Computed values

Formula, Space group, Case, Functional, Result, lab value
Ga1 La3 O6(110) surface, Cmc21, -, RPBE, H adsorption energy (RPBE) 0.87 eV, -
Ge1 N1 Na1 Ru2, Cmcm, neutral N vacancy (V_N), r²SCAN, vacancy-induced Δμ_tot 0.00 μB, -
ScIn3S6, Pm, -, r²SCAN+rVV10, E_form -1.08 eV atom⁻¹, -
ScAs5, P21/m, -, "the study of doping limits (r²SCAN, against HSE06's band edges)", n-type doping limit below the conduction band minimum -0.84 eV, -
NiGeO3, R-3, -, "r²SCAN+U+rVV10 (on a learned potential's structures, which DFT didn't relax again where its forces were small, with any size correction from that potential's own relaxations)", O vacancy migration barrier along the lowest-energy path 1.13 eV, -
Ca2 O8 Pt3, R-3m, -, HSE06, calculated minimum direct band gap 3.07 eV, -
Bi2 Si1 Zn1(312) surface, I-42d, -, r²SCAN, γ_surf 0.48 J m⁻², -
ordered CuGa0.5Al0.5Se2, I-4, -, "the study of doping limits (r²SCAN, against HSE06's band edges)", n-type doping limit below the conduction band minimum 0.75 eV; p-type doping limit above the VBM -0.28 eV; doping limit (lesser of n-type and p-type) -0.28 eV, -
rhodium diarsenide, P21/c, -, r²SCAN+rVV10, ρ 8.09 g/cm3; energy relative to competing phases -71 meV atom⁻¹; energy of cohesion 4.56 eV atom⁻¹, "density = 8.15 g/cm³ (CoSb2 type, X-ray density, X-ray diffraction)"
Ag3 La20 Rb1 S32, I-4, -, r²SCANh, E_form -2.34 eV atom⁻¹, -
Sr8CaHg7S16, P-1, -, DD-RSH-CAM with spin-orbit coupling, calculated band gap 3.53 eV, -
B1 O6 V3, Pnma, element: V, PBEsol+U+V (U and V by linear response), maximum local magnetic moment (PBEsol+U+V) 1.51 μB, -